First-principles data

DFT (PBE) run on tetragonal intermetallic CuInSn (space group I4mm) finished: theoretical VBM–CBM gap = 0.0 eV